Calculated properties

According to DD-PBE0 on HSE06 geometries, the Y–Y complex (Y(Al)–Y(Al)) in α-alumina (R-3c) (charge +1, spin 1/2, about C1 symmetry, nucleus: Y with 8 O at 2.07 to 3.00 Å, part of the defect, 4.12 Å from the atom with the most spin) (remark: the isotropic part lacks core polarization) has an A_iso(⁸⁹Y) of -12.0 MHz and a ⁸⁹Y dipolar hyperfine coupling constant T (A∥ = A_iso + 2T) of -3.88 MHz.
According to LC-ωPBE-D3(BJ)/SMD//B3LYP-D4, the aqueous oxidation of the Si-H bond of SiH3-H by ClO⁻ (3 further explicit waters, etchant at 1 mol/L, multistep oxidation) (remark: this method missed its lab check; the change with temperature is unreliable; only the oxidant's O transfer was searched, and its Cl transfer may be much faster) has a lg(k/s⁻¹) per bond from Eyring theory at 80 °C and c(etchant) = 1 mol/L of -5.9.